Crystal	Symmetry	Theory	Remark	Result	observed
Mg3Ag2Ga9	Immm	r²SCAN	-	Im ε_inter at ħω = 0.5 eV 88; Im ε_inter at ħω = 0.75 eV 66; Im ε_inter at ħω = 1 eV 60; Im ε_inter at ħω = 1.25 eV 60; Im ε_inter at ħω = 1.5 eV 55; Im ε_inter at ħω = 2 eV 37	-
nickel fluoride (NiF3)	C2	r²SCAN+U	-	N_V (300 K) 8.7e+19 per cm³; E(VB) − E(VB−1) in the spin channel of the valence-band maximum 0.42 eV; energy separation between the spin-up and spin-down valence-band maxima 0.57 eV	-
B20 FeGe	P213	r²SCAN	-	volume-specific absorption cross-section σ_abs/V of a small sphere in H₂O (400–700 nm) 10 μm²/μm³; volume-specific absorption cross-section σ_abs/V of a small sphere in H₂O (700–1350 nm) 4.0 μm²/μm³	-
lanthanum magnesium cobalt oxide (La2MgCoO6)	R-3	r²SCAN+U	-	elastic modulus c15 15.6 GPa	-
ZnGa4Al2	P21/m	r²SCAN	-	PDOS(E_F) of zinc 3d orbitals per eV per atom of Zn 0.013; PDOS(E_F) of gallium 4s orbitals per eV per atom of Ga 0.11; PDOS(E_F) of gallium 4p orbitals per eV per atom of Ga 0.28; PDOS(E_F) of aluminum 3p orbitals per eV per atom of Al 0.22	-
Ag-Al compound AgAl5	P4/mmm	r²SCAN	-	Im ε_inter at ħω = 3 eV 8.6; Im ε_inter at ħω = 5 eV 1.7	-
zinc blende AgI	-	r²SCAN+rVV10	-	B_0 32 GPa	bulk modulus 24.3 GPa (zincblende)
Zr-Pd compound Zr3Pd	Cmcm	r²SCAN	-	unscreened Drude plasma energy 2.60 eV; minimum unscreened plasma energy over polarizations 2.22 eV; position of the lowest plasmon resonance 14.40 eV; LSPR quality factor −ε′/ε″ (λ = 633 nm) 0.22; α_s (opaque sample) 37 %; light transmittance τ_v of a 10 nm layer 18 %	-
Rb2RhCl4F2	C2/m	r²SCAN+rVV10 shifted to the HSE06 gap	-	refractive index in the long-wavelength limit 1.87; electronic dielectric constant 3.51; refractive index n (λ = 589 nm) 1.60; long-wavelength Δn 0.172; birefringence at 589 nm 0.581; absorption threshold for vertical transitions at α = 1 μm⁻¹ 1.84 eV	-
magnesium ruthenium arsenide (MgRuAs)	P-62m	r²SCAN	-	mean Bader effective charge Q_B of Mg 1.65 e; mean Bader effective charge Q_B of Ru -0.60 e; mean Bader effective charge Q_B of As -1.06 e	-
Ca-Sc-Pt compound CaScPt	P4/nmm	r²SCAN	-	L* 78; CIE a* 0.00; color parameter b* 24; C* (CIELAB color) 24	-
lanthanum silver oxide (LaAgO2)	R-3m	r²SCAN	-	V_zz at the O nucleus 7.12 ×10²¹ V/m²; EFG asymmetry (O) 0.00; absolute value of eQV_zz/h at the oxygen nucleus 4.41 MHz; max. NQR freq. (O) 1.32 MHz	-
CaLa2Cu2Al7	R-3m	r²SCAN	-	Im ε_inter at ħω = 3 eV 16; Im ε_inter at ħω = 5 eV 7.0	-
Sr-Ir-Ag compound Sr6IrAg	P-31c	r²SCAN	metallic, and in good metals electrons carry most of the heat	B/G 1.99; longitudinal speed of sound 2.71 km s⁻¹; transverse speed of sound 1.49 km s⁻¹; average acoustic velocity 1.66 km s⁻¹; θ_Debye 139 K; amorphous limit of the lattice thermal conductivity 0.25 W/m-K	-
scandium niobium telluride (ScNb4Te8)	P6_3/mmc	r²SCAN+rVV10	-	plasma frequency ω_p 1.64 eV; root-mean-square Fermi velocity 2.57 ×10⁵ m/s; ρ_0 × λ 50.8 ×10⁻¹⁶ Ω m²; minimum plasma frequency 1.27 eV; largest principal plasma frequency 1.79 eV; resistivity scaling figure of merit ρλ for the best axis 41.4 ×10⁻¹⁶ Ω m²	-
bismuth cadmium selenide (Bi4CdSe7)	P-3m1	HSE	-	calculated minimum direct band gap 0.89 eV; calculated E_g^SOC 0.23 eV; calculated smallest direct gap including spin–orbit coupling (SOC) 0.23 eV	-
C10H11Br2CuNO5S	P-1	r²SCAN+rVV10	-	distance between the nearest copper and oxygen atoms 1.88 Å; distance between the nearest carbon and bromine atoms 1.90 Å	-
scandium titanium tantalum carbide (ScTi2TaC4)	I4/mmm	r²SCAN	-	formation energy -0.86 eV atom⁻¹	-
rubidium lithium plutonium fluoride (Rb3Li2PuF9)	P-3m1	r²SCAN	-	μ_Pu 3.49 μB	-
scandium indium nitride (Sc2InN)	R-3m	r²SCAN	-	formation energy -1.33 eV atom⁻¹	-
rubidium vanadium selenide (Rb2VSe5)	C2	r²SCAN+rVV10 shifted to the HSE06 gap	-	refractive index in the long-wavelength limit 2.82; electronic dielectric constant 7.94; refractive index n (λ = 589 nm) 2.81; long-wavelength Δn 1.472; birefringence at 589 nm 0.400; absorption threshold for vertical transitions at α = 1 μm⁻¹ 1.51 eV	-
lanthanum palladium aluminum germanide (LaPdAlGe2)	I-4m2	r²SCAN	-	V_zz at the La nucleus 1.81 ×10²¹ V/m²; EFG asymmetry (La) 0.00; absolute value of eQV_zz/h at the lanthanum nucleus 9.03 MHz; max. NQR freq. (La) 1.93 MHz; V_zz at the Pd nucleus -1.65 ×10²¹ V/m²; EFG asymmetry (Pd) 0.00	-
Tl2InVBr6	P-1	r²SCAN+U+rVV10	-	E(VB) − E(VB−1) in the spin channel of the valence-band maximum 0.00 eV	-
francium rubidium tantalum telluride (Fr2RbTaTe4)	I-42m	r²SCAN+rVV10	elastically unstable	elastic modulus c11 28.7 GPa; elastic modulus c12 4.8 GPa; elastic modulus c13 4.6 GPa; elastic modulus c33 28.0 GPa; elastic modulus c44 -2.7 GPa; elastic modulus c66 -2.0 GPa	-